Calculated properties

| Compound | Space group | System | Functional | Remark | Density of states within about 0.2 eV of the Fermi level [states/eV per atom] |
|---|---|---|---|---|---|
| TiSi | Cmcm | (010) surface, 4.7 Å film | vdW-DF2 | - | 0.640 |
| Ru2IrSi3 | P4/mmm | - | DFT-PBEsol | - | 0.518 |
| ScTi2N2 | Immm | - | DFT (LDA) | - | 0.570 |
| Ba2GaSn6 | Fm-3m, #225 | - | DFT-r2SCAN | doubtful | 0.380 |